First-principles data

TiTaAgAl3 (Amm2) by PET-MAD-S 1.6 (machine-learned potential) (remark: without LO-TO splitting) => highest phonon wavenumber at q = 0 (without LO–TO splitting) 335 cm-1
HfWO4 (P-1), (100) surface, 10.0 Å film by PBE (remark: doubtful: the gap is so narrow that the bands may be crossed or inverted) => calculated VBM–CBM gap 0.09 eV
Zn3SSeTe (P3m1), Bi(S) center (site 2 of 2), substitution level 1/6 by SevenNet-0 (machine-learned potential) => ΔE_sub 2.17 eV
GeBiSbTe4 (R3m), neutral Te-on-Bi antisite, 28-atom cell, from the pure elements by PET-MAD-S 1.6 (machine-learned potential) (remark: doubtful: it includes the strain energy of another functional's geometry) => defect formation enthalpy ΔHf 1.26 eV
Ni2AlBi (Pmn21), (100)-oriented surface, film thickness 7.9 Å by LDA => E_vac − EF 4.60 eV
NbWS4 (P-6m2), P(S) center (next to 3 W), substitution level 1/16 by PBE (remark: doubtful: it includes the strain energy of another functional's geometry) => ΔE_sub 1.77 eV
zinc telluride, (110)-oriented surface, film thickness 4.4 Å by PBE => mean distance to the closest neighbouring atom 2.595 Å, slab thickness between the outermost nuclei 2.633 Å, shortest nearest-neighbor distance 2.595 Å
thorium oxyselenide (P4/nmm), (100)-oriented surface, film thickness 4.0 Å by HSE06 => VBM depth below vacuum 6.63 eV
PtSeTe (P3m1), (11-20)-oriented surface, film thickness 3.9 Å by PBEsol => surface energy 0.71 J/m²
Mg2PdAg (Cmmm), Hg(Ag) center, +1.2% biaxial strain in the (110) plane, 1/8 doping by PET-OMAD-S (machine-learned potential) => ΔE_sub -0.24 eV
CdHgSSe (R3m) by PBEsol => cell volume per atom 26.8 Å^3/atom
ordered Ta0.5Nb0.5C (P-6m2), (11-20)-oriented surface, film thickness 4.5 Å by PW91 (remark: doubtful: it includes the strain energy of another functional's geometry) => surface energy 2.54 J/m²
TaWCN (Pmm2), Si(C) center (next to 2 Ta and 4 W), 25% Si doping by PBE => DOS near EF (about ±0.4 eV) 0.151 states/eV per atom
delta-gallium selenide by r2SCAN+D3(BJ) (remark: doubtful: it includes the strain energy of another functional's geometry) => E_form -0.69 eV per atom; vs experiment: GaSe (phase not stated): formation enthalpy = -145 kJ/mol (single crystal, 298.15 K, combustion and synthesis calorimetry)
rock-salt scandium monocarbide (Fm-3m), (001)-oriented surface, film thickness 4.6 Å by r2SCAN => DOS near EF (about ±0.2 eV) 1.176 states/eV per atom
ordered GaP0.2As0.4Sb0.4 (Imm2), Pb(Ga) center (next to 1 As and 3 Sb), 20% Pb doping by PBE => a-axis length 4.203 Å, b 22.09 Å, unit-cell parameter c 5.915 Å, average bond length at the dopant site (4 nearest neighbors) 2.934 Å, change in average atomic volume 7.813 %